Simulation summary

Sc$_2$Rh$_3$Ir$_3$ in Pmmm was studied in r2SCAN, where its C$_{44}$ equals 149 GPa, its C$_{55}$ equals 151 GPa and its C$_{66}$ equals 154 GPa. Within r²SCAN+rVV10, C$_{16}$H$_{14}$CdN$_2$O$_6$ in C2/c is found to have a C$_{11}$ of 18.5 GPa, a C$_{12}$ of 14.2 GPa, a C$_{13}$ of 13.9 GPa, a C$_{22}$ of 51.8 GPa, a C$_{23}$ of 25.7 GPa and a C$_{33}$ of 46.1 GPa. ZnSiAsP in Cc was studied in r2SCAN, where its C$_{46}$ equals -0.5 GPa. Within r²SCAN+rVV10, IrAsS$_4$ in C2/m is found to have a C$_{11}$ of 47.2 GPa, a C$_{12}$ of 19.4 GPa, a C$_{13}$ of 43.9 GPa, a C$_{22}$ of 194 GPa, a C$_{23}$ of 49.1 GPa and a C$_{33}$ of 149 GPa. Ag5TeO6 in C2/m was studied in r2SCAN (remark: elastically unstable), where its C$_{11}$ equals 110 GPa, its C$_{12}$ equals 86.0 GPa, its C$_{13}$ equals 82.9 GPa, its C$_{22}$ equals 124 GPa, its C$_{23}$ equals 78.0 GPa and its C$_{33}$ equals 128 GPa. MgCoP$_2$O$_7$ in P$\bar{1}$ was studied in r²SCAN+U, where its C$_{24}$ equals -5.2 GPa, its C$_{25}$ equals 14.7 GPa, its C$_{26}$ equals 7.4 GPa, its C$_{34}$ equals 1.1 GPa, its C$_{35}$ equals 2.5 GPa and its C$_{36}$ equals -7.3 GPa. Within r2SCAN, Cu4GeP10 in R3m is found to have a C$_{11}$ of 141 GPa, a C$_{12}$ of 22.4 GPa, a C$_{13}$ of 7.4 GPa, a C$_{33}$ of 152 GPa, a C$_{44}$ of 49.4 GPa and a C$_{14}$ of 15.9 GPa. Tb$_2$OS$_2$ in P2$_1$/c was studied in r2SCAN, where its C$_{11}$ equals 153 GPa, its C$_{12}$ equals 71.3 GPa, its C$_{13}$ equals 56.6 GPa, its C$_{22}$ equals 163 GPa, its C$_{23}$ equals 82.2 GPa and its C$_{33}$ equals 160 GPa.